Computed values

Compound, Space group, Theory, ΔEf [eV/atom]
Ca₂SnTe₂I₂, R3̄m, PBE, -1.24